{"compound": "Os", "space_group": "P63/mmc", "system": "C trapped at a vacancy", "method": "r²SCAN", "remark": "not checked against measurements", "log₁₀ c_v for 50% C trapping at 100 °C (c_v in vacancies per host atom)": -25.9, "log₁₀ c_v for 50% C trapping at 400 °C (c_v in vacancies per host atom)": -14.8, "log₁₀ c_v for 50% C trapping at 800 °C (c_v in vacancies per host atom)": -9.6}
{"compound": "PtAl2", "space_group": "Fm-3m, #225", "system": "C bound to the Pt vacancy", "method": "PBEsol on rescaled r2SCAN geometries", "remark": "not checked against measurements; the lowest interstitial has a host atom off its site, which may take a high barrier to reach; in the undisturbed crystal it would dissolve less, bind to vacancies more strongly and perhaps move faster", "log₁₀ c_v for 50% C trapping at 100 °C (c_v in vacancies per host atom)": -26.8, "log₁₀ c_v for 50% C trapping at 400 °C (c_v in vacancies per host atom)": -14.7, "log₁₀ c_v for 50% C trapping at 800 °C (c_v in vacancies per host atom)": -9.1}
{"compound": "Ta2N", "space_group": "P-31m, #162", "system": "C bound to the Ta vacancy", "method": "r²SCAN", "remark": "not checked against measurements; the lowest interstitial has a host atom off its site, which may take a high barrier to reach; in the undisturbed crystal it would dissolve less, bind to vacancies more strongly and perhaps move faster", "log₁₀ c_v for 50% C trapping at 100 °C (c_v in vacancies per host atom)": -2.8, "log₁₀ c_v for 50% C trapping at 400 °C (c_v in vacancies per host atom)": -1.6, "log₁₀ c_v for 50% C trapping at 800 °C (c_v in vacancies per host atom)": -1.1}
{"compound": "Ti5Si3", "space_group": "P63/mcm", "system": "C trapped at a vacancy of Si", "method": "r2SCAN+rVV10 on rescaled r2SCAN geometries", "remark": "not checked against measurements", "log₁₀ c_v for 50% C trapping at 100 °C (c_v in vacancies per host atom)": -4.9, "log₁₀ c_v for 50% C trapping at 400 °C (c_v in vacancies per host atom)": -3.3, "log₁₀ c_v for 50% C trapping at 800 °C (c_v in vacancies per host atom)": -2.5}